Computed values

Compound, Space group, Case, Theory, Result
Pb3CdSe4, P4/mmm, -1% biaxial strain in the (100) plane, GGA-PBEsol, "energy relative to the unstrained cell 1.697 meV/atom; mean in-plane stress, positive in tension -0.974 GPa"
In5AlN4P2, P3m1, +2% uniaxial strain along [11-20], PET-OMat-S (machine-learned potential), "energy relative to the unstrained cell 1.825 meV/atom; uniaxial stress, positive in tension 1.670 GPa"
Ga2Al6N6AsP, #8, +2% [100] uniaxial strain, r2SCAN meta-GGA, "energy relative to the unstrained cell 4.273 meV/atom; uniaxial stress, positive in tension 5.405 GPa"
BaV3O8, #12, under biaxial strain of -1% in the (001) plane, PET-OMat-S (machine-learned potential), "energy relative to the unstrained cell 1.082 meV/atom; mean in-plane stress, positive in tension -1.045 GPa"
TiBr2Cl, #38, under biaxial strain of -1% in the (100) plane, rev-vdW-DF2, "energy relative to the unstrained cell 0.560 meV/atom; mean in-plane stress, positive in tension -0.292 GPa"
Mn2CoAl3, P4/mmm, +1.5% biaxial strain in the (001) plane, PET-OMat-S (machine-learned potential), "energy relative to the unstrained cell 3.705 meV/atom; mean in-plane stress, positive in tension 2.784 GPa"
Sr3Ga2As4, #15, "(100)-plane biaxial strain: +1.6%, cell clamped out of plane", PET-OMAD-S+D3(BJ) (machine-learned potential), "energy relative to the unstrained cell 4.626 meV/atom; mean in-plane stress, positive in tension 1.775 GPa"
Hf2ScN, #194, under biaxial strain of -3% in the (10-10) plane, PET-MAD-S 1.6 (machine-learned potential), "energy relative to the unstrained cell 27.17 meV/atom; mean in-plane stress, positive in tension -8.462 GPa"